Simulation summary

hexagonal YPt₅ [No. 191] by GGA-PBE => density of electronic states g(E) within roughly 0.2 eV on either side of the Fermi level 0.718 states/eV per atom
orthorhombic Ta₂W₂C₃N [No. 42], (001) biaxial strain, ε = -4.5% by GGA-PBE => density of electronic states g(E) within roughly 0.2 eV on either side of the Fermi level 0.337 states/eV per atom, ΔE vs. the undeformed cell 117.9 meV per atom, direction-averaged in-plane stress σip (positive for tension) -41.05 GPa
trigonal carborundum [No. 156] by rSCAN => density of electronic states g(E) within roughly 0.2 eV on either side of the Fermi level 0.233 states/eV per atom
cubic MgLi₂ [No. 227] by GGA-PBE => density of electronic states g(E) within roughly 0.2 eV on either side of the Fermi level 0.520 states/eV per atom